DFT results

Within LAK with a full core hole on r2SCAN geometries, an O atom (neighbours Ga at 1.86 Å (which has 5 O), Ga at 1.88 Å (4 O), In at 2.31 Å (4 O), In at 2.42 Å (6 O); 3.77 Å from the defect) at an O vacancy (charge 0; the missing O was bonded to 3 In and 1 Zn; nearest metals In at 1.7 Å, Zn at 1.7 Å, In at 2.3 Å, In at 2.6 Å and Ga at 3.6 Å) in InGaZnO4 in the amorphous phase (broadened by 1 eV, energy scale aligned to the experimental peak of ZnO) (remark: such values missed their lab check; a learned potential made the glass) is found to have an E_onset (O K-edge, σ = 0.25 Mb) of 532.41 eV, a center of gravity of the O K-edge absorption from 528 to 548 eV of 538.73 eV, an O K-edge NEXAFS peak position (1st of 2) of 534.4 eV and an absorption peak position E_peak at the O K edge (peak 2 of 2) of 539.7 eV.